First-principles data

Compound	Symmetry	Case	Theory	Remark	Uniaxial stress, positive in tension [GPa]
In₄N₃As	P3m1	uniaxial strain ∥ [0001]: -3.6%	DFT (PBEsol)	-	-4.695
Co2PdPt5	I4/mmm	+1.2% uniaxial strain along [001]	MACE-MPA-0 (machine-learned potential)	-	2.148
SrHgSi	P6₃/mmc	uniaxial strain ∥ [0001]: +1.6%	DFT (PBEsol)	doubtful: the k-mesh, or the interpolation on it, may be too coarse	0.662
coloradoite (HgTe)	-	uniaxial strain ∥ [110]: -1%	B3PW91	-	-0.384
Sc₄In₃N₇	R3m	-4.5% strain along [0001], no Poisson relaxation	r2SCAN meta-GGA	-	-18.86
AcF₂I	P-3m1	uniaxial strain ∥ [1-100]: -2.4%	MACE-MPA-0+D3(BJ) (machine-learned potential)	-	-2.441
MgAs₂O₆	P-31m	-2.4% strain along [11-20], no Poisson relaxation	DFT (PBEsol)	-	-8.951
Ba₂WO₅	Pnma	+3.6% strain along [100], no Poisson relaxation	DFT (PBEsol)	-	3.488
Ga2Sb	P63/mmc	-1.2% uniaxial strain along [0001]	r2SCAN meta-GGA	-	-0.354